Calculated properties

[r2SCAN+rVV10] Bi2Sb4S4Te5 (Cm, no. 8), two-dimensional crystal, thickness of 2 layers: CBM effective mass = 0.14 mₑ